Computed values

baddeleyite-type hafnia, Mo_Hf center, spin-polarized, total moment 1 μB at charge state +1 and 2 μB at charge state 0 by r²SCAN -> generalised configuration coordinate offset ΔQ between the +1 and 0 charge states 1.80 amu^½ Å, ΔR_max between charge states +1 and 0 0.10 Å
a-Si₃N₄ with 4.3 NH₂/nm² and 4.3 NH/nm², reaction N-[C4H8O]* + Hf(OtBu)4 → N-Hf(OtBu)3* + [C4H8O]OtBu* (Hf(OtBu)4 = tetrakis(tert-butoxo)hafnium) at a full inhibitor layer of butanal (bound by butanal → C4H8O*; 0.9 per nm²), 1.16 nm² supercell by rev-vdW-DF2//r²SCAN+rVV10 (remark: not checked against measurements; its edge-sharing tetrahedra may be unusually reactive; one patch of a glass that a learned potential made; the slab has a lower form) -> ΔE_rxn (separated reactants → adsorbed products) 0.38 eV
single gas-phase pair of neutral Na and S atoms, energy: CM frame, scattering: classical, potential: repulsive part, state: lowest found by scalar-relativistic MP2 (remark: not checked against measurements) -> diffusion cross section at 100 eV 2.45 Å², diffusion cross section at 300 eV 1.36 Å², diffusion cross section at 1000 eV 0.622 Å², diffusion cross section at 3000 eV 0.245 Å²
aqueous conversion of [VO2(C2H4O2)(H2O)3]⁺ (distorted octahedral, singlet, ligand bound by 1 carboxyl O, protonated at carboxyl O) to [VO2(C2H4O2)(H2O)2]⁺ (trigonal bipyramidal, singlet, ligand bound by 1 carboxyl O, protonated at carboxyl O), balanced by liquid water; ligand, in any protonation state: acetate by PBE0-D3(BJ)/SMD//B3LYP-D4 with no outer waters (remark: not checked against measurements) -> ΔG°(25 °C) 1.5 kJ mol⁻¹
tungsten replacing one molybdenum atom 0.1 Å below the tetragonal MoSi₂(110) surface terminated by molybdenum and silicon by rev-vdW-DF2 -> vertical position of W above the clean surface's outermost atoms -0.11 Å, W off-centering distance 0.01 Å, shortest W–Si distance 2.51 Å, Bader charge of the tungsten atom 0.00 e, maximum displacement of the host atoms 0.02 Å
bare ruthenium(0001), reaction C2H5O* + H2 → EtOH + H* at a full inhibitor layer of ethanol (bound by EtOH → C2H5O* + ½ H2; 5.7 per nm²), 1.57 nm² periodic slab, gas held at 10 Pa by transition-state theory on optB88-vdW//r²SCAN+rVV10 (remark: r2SCAN+rVV10 missed its lab check on layers' densities and losses; a barrierless path may exist; a higher saddle may lie on the way; includes a rearrangement of the surface; the adsorbed molecule has a nearly broken bond) -> Arrhenius activation energy for reaction from the adsorbed state (250 °C) 0.23 eV, lg(k/s⁻¹) for the reaction starting from the adsorbed state, 250 °C 10.3
clean (110) surface of molybdenum, C atom (bonded to 3 H and S) of intact adsorbed MeSO3H, adsorbate coverage of 0.89 per nm² by r²SCAN on r²SCAN+rVV10 geometries (remark: at best metastable, as a reacted form is lower; the hole is probably overscreened in this small cell; a charge-transfer final state, so the main line may lie higher) -> net Bader charge of the core-ionized carbon atom, core-hole charge included -1.20 e, screening electrons gained by the adsorbate with the core hole (Bader count, which overstates charge transfer) 0.64
cyclic surface species [CH(SiCl₃)CHCHCHCH] on the Si termination of CoSi₂(111) by rev-vdW-DF2 (remark: this method missed its lab check on binding energies) -> adsorption Gibbs free energy ΔG_ads(T, p) at T = 200 °C and p = 10 Pa, harmonic approximation 0.62 eV, adsorption Gibbs free energy ΔG_ads(T, p) at T = 300 °C and p = 10 Pa, harmonic approximation 0.90 eV, adsorption Gibbs free energy ΔG_ads(T, p) at T = 400 °C and p = 10 Pa, harmonic approximation 1.18 eV
clean TiN(100) surface, surface Ti atom (bonded to 5 N, and to F of the adsorbate; 0.1 Å below the adsorbate-free surface's top heavy atom; one of 2 alike) beside reacted octafluorocyclobutane (split into C4F6 (on Ti) and 2 × F (on Ti)), adsorbate coverage of 0.86 per nm² by r²SCAN ΔSCF on r²SCAN+rVV10 geometries (remark: its lab check passed, but had no case like this; its calibration, in a metal, may not carry over; other products may be lower) -> BE(Ti 2p3/2) relative to the Fermi edge with single-line experimental calibration 454.86 eV
clean Si(001)-2x1, Sb top layer, neutral C atom on Si's site, 2.36 nm² surface cell by r²SCAN+rVV10 (remark: this method missed its lab check; includes a rearrangement of the surface) -> segregation energy from layer 9 to layer 2, negative if favorable -0.02 eV
InGaZnO₄ (amorphous, low density, 5.24 g/cm³), O atom (bonded to 2 In and 1 Ga; 2.09 Å from the defect) at interstitial H (charge -1; as a hydroxyl; nearest metals Zn at 2.7 Å, In at 2.7 Å, Ga at 3.0 Å, Ga at 3.1 Å and In at 3.2 Å) by HSE06 on r²SCAN geometries (remark: such values missed their lab check; a learned potential made the glass; metals trap two of the electrons, and in HSE06 such forms are almost never as stable as charge +1; includes a lasting rearrangement of the glass) -> ¹⁷O C_Q 4.72 MHz
reaction TiI₄(g) + 4 SiH₄(g) → TiSi₂(s) + 2 SiI₂(g) + 8 H₂(g) by rev-vdW-DF2 (remark: this method missed its lab check, putting depositions too far uphill) -> reaction energy (electronic) 2.23 eV, Gibbs free energy of reaction at 200 °C and 1 bar partial pressure of each gas -0.85 eV, Gibbs free energy of reaction at 300 °C and 1 bar partial pressure of each gas -1.43 eV, Gibbs free energy of reaction at 400 °C and 1 bar partial pressure of each gas -2.02 eV
freestanding (10-10)-oriented film of wurtzite GaN (P63mc, 6 cation layers thick), in-plane lattice constants optimized, areas taken before relaxation, unpassivated by r²SCAN+rVV10 (remark: not checked against measurements) -> lower principal in-plane strain from the bulk's lattice (positive if tensile) 0.28 %, higher principal in-plane strain from the bulk's lattice (positive if tensile) 0.69 %, energy gained by relaxing the in-plane lattice 0.8 meV per cation
SiO₂/Si₀.₅Ge₀.₅(001) strained to Si, Si dangling bond (backed by two Si and one Ge, a model of the Pb1 centre) near the interface, 1.0 angstroms inside the Si₀.₅Ge₀.₅ from interface 1 by TASK (remark: one site in one model; one charge is only metastable; the same calculation in HSE06 failed its lab check on Si and SiC) -> ε(+1/0) − E_VBM, Si₀.₅Ge₀.₅ -0.63 eV
amorphous In-Zn oxide (In:Zn = 2:1), O atom (bonded to 1 In and 3 Zn; 3.73 Å from the defect) at interstitial H (charge -1; as a hydroxyl; nearest metals Zn at 2.3 Å, Zn at 2.5 Å, In at 2.7 Å, In at 2.9 Å and In at 2.9 Å) by HSE06 on r²SCAN geometries (remark: such values missed their lab check; a learned potential made the glass; it may ionize in a larger cell; metals trap two of the electrons, and in HSE06 such forms are almost never as stable as charge +1; includes a lasting rearrangement of the glass) -> ¹⁷O C_Q -1.42 MHz
gas-phase dissociation Mo(SiMe3)F5 → MoF5 + SiMe3 by r²SCAN-D4//ωB97X-D3(BJ) (remark: not checked against measurements; the neutral has a lower form) -> BDE at 0 K 1.52 eV
a 4-atom Ir cluster on bare α-MoO3(010), lowest flat-lying form by r²SCAN+rVV10 -> shortest Ir-Ir distance in the cluster 2.42 Å, shortest adsorbate–O(surface) distance 1.92 Å, net atomic charge summed over the cluster, Bader method 1.66 e, net Hirshfeld spin moment of the cluster 0.0 μ_B, adhesion energy relative to the free cluster frozen in its supported geometry (positive = bound) 8.31 eV
ZnF2(110), reaction Zn* + 2 F* + 2 HI(g) → Zn vacancy + ZnI2(g) + 2 HF(g) at a top Zn atom (originally bonded to 5 F), 1.65 nm² cell by ωB97M-V//r²SCAN+rVV10 (remark: r2SCAN+rVV10 missed its lab check on which materials etch) -> overall reaction energy per atom removed 1.97 eV
bare ruthenium(0001) versus amorphous SiO₂, OH coverage 4.1 nm⁻², initial uptake of tricarbonyl(trimethylenemethane)ruthenium after the inhibitor acetic acid (100 Pa; a full layer wherever it stays), precursor pressure of 10 Pa by transition-state theory on r²SCAN+rVV10 (no better than guessing on published processes) (remark: this method missed its lab check on sticking probabilities; first steps on ideal surfaces, not a film's selectivity; one patch of a glass that a learned potential made; the reference surface relaxed to a lower form; the slab has a lower form; this approach missed its lab check on selectivity; uptake on Ru(0001) is rough; uptake on SiO2 may be too high) -> log10(R_Ru(0001)/R_SiO₂) for uptake at 150 °C -7.9, log10(R_Ru(0001)/R_SiO₂) for uptake at 250 °C -6.3
the reaction Ta(NH)Br2* → TaNBr2* + H* on N-terminated ε-TaN(10-11) by rev-vdW-DF2 (remark: this method puts whole depositions too far uphill) -> reaction energy E_rxn, non-interacting separate adsorbates -0.69 eV
HfAs2 (Pnma), r2SCAN structure, axes b < a < c by HSE06 + Boltzmann transport with a constant relaxation time (remark: the same calculation in r2SCAN missed its lab check on Hall coefficients for a constant mean free path; a component's sign depends on the scattering that is assumed; so anisotropic that a polycrystal's value can lie far from the mean) -> low-field ordinary Hall constant at 295 K for a field applied along the a direction (positive if hole-like) 80.6 ×10⁻¹⁰ m³/C, ordinary RH at 295 K (H ∥ b, low-field limit, negative if electron-like) 9.78 ×10⁻¹⁰ m³/C, low-field ordinary Hall coeff. (295 K, B ∥ c, n-type negative) 49.1 ×10⁻¹⁰ m³/C, low-field ordinary Hall constant at 295 K, averaged over field directions (positive if hole-like) 46.5 ×10⁻¹⁰ m³/C
polar Pca2₁ ZrO₂ containing Sr on 3.12% of cation sites together with compensating O-site vacancies on 1.56% of O sites, (001) film, -1% epitaxial strain, one Zr₃₁SrO₆₃ SQS supercell by GGA-PBEsol (remark: not checked against measurements) -> lattice constant a 5.214 Å, unit-cell dimension along the b axis 5.005 Å, lattice parameter c 5.129 Å
removal of one neutral OH fragment from the free RuO₂(OH)⁻ ion to leave RuO₂⁻ by ωB97M-V//ωB97X-D3(BJ) (remark: not checked against measurements) -> E_diss at 0 K 3.67 eV
P42/nmc-phase ZrO₂ with 12.5% Y and 6.25% Ce cation substitution, compensated by vacancies on 3.12% of the O sites, relaxed lattice parameters and positions (zero stress), one Zr₂₆Y₄Ce₂O₆₂ SQS, no configurational averaging by GGA-PBEsol -> smallest pseudocubic lattice constant 5.127 Å, pseudocubic lattice parameter bpc, with apc ≤ bpc ≤ cpc 5.143 Å, longest edge of the pseudocubic cell 5.159 Å